{"compound": "Re2Dy2Si2B", "space_group": "No. 12", "system": "(001) surface", "method": "r²SCAN", "remark": "on (001), nearest to Re and Si", "energy of dissociatively adsorbed CH4 with adjacent fragments, using the r²SCAN functional [eV]": -0.64}
{"compound": "Ga4Sb3As", "space_group": "No. 215", "system": "(110) surface", "method": "r²SCAN", "remark": "on (110), next to Ga", "energy of dissociatively adsorbed CH4 with adjacent fragments, using the r²SCAN functional [eV]": -0.41}
{"compound": "Nb5Sr2O9", "space_group": "No. 123", "system": "(001) surface", "method": "r²SCAN", "remark": "on the Sr side of (001), C next to Nb and Sr, H to Nb", "energy of dissociatively adsorbed CH4 with adjacent fragments, using the r²SCAN functional [eV]": -1.45}
{"compound": "Ti2CaN3", "space_group": "No. 71", "system": "(010) surface", "method": "r²SCAN", "remark": "on (010), C next to Ca, H to N", "energy of dissociatively adsorbed CH4 with adjacent fragments, using the r²SCAN functional [eV]": 0.88}
{"compound": "Hf4ZrC5", "space_group": "I4/m", "system": "(310) surface", "method": "r²SCAN", "remark": "on (310), C next to Hf, H to C", "energy of dissociatively adsorbed CH4 with adjacent fragments, using the r²SCAN functional [eV]": 0.75}